Within HSE06 ΔSCF on r2SCAN+rVV10 geometries, a C atom (bonded to 4 C; one of 2 alike) of intact adsorbed 2,2,6,6-tetramethyl-3,5-heptanedione (enol) on hydroxylated m-HfO2(-111) slab with 2.3 singly coordinated and 2.3 bridge-bonded OH groups per nm² of surface (adsorption density 0.57 nm⁻²) (remark: not checked against measurements; at best metastable, as a reacted form is lower) is found to have a core-level C 1s binding-energy shift (relative to C bonded to 4 C in gaseous Hthd, a mean over 2 such atoms) of 0.01 eV.